{"compound": "surface reaction in which Rh(cod)(Cp)* splits into Rh(cyclo[CCHCHCHCH])(cod)* and H* on a Rh(100) slab", "system": "cod: 1,5-cyclooctadiene", "method": "rev-vdW-DF2", "remark": "this method puts whole depositions too far uphill; an adsorbate's ring lies on the surface, and has nearly left its metal", "energy of reaction with all species adsorbed separately [eV]": -2.26}
{"compound": "dissociation step *CHCH(CH)O → *CHCHO + *CH on the (100) facet of Ir", "method": "optB88-vdW//rev-vdW-DF2", "remark": "not checked against measurements", "energy of reaction with all species adsorbed separately [eV]": -1.19}